With HSE06, we obtain for a vacancy of O in HfO2 (space group Pca21) (on the O site with 4 Hf neighbours at a mean 2.18 Å, net spin 1 μB at charge -1 and 0 μB at charge -2) (remark: such barriers missed their lab check, and real ones can be far lower) a classical electron-capture energy barrier from the crossing of the configuration-coordinate curves, initial charge -1 of 0.01 eV and a Marcus electron-capture barrier, q = -1 of 0.01 eV.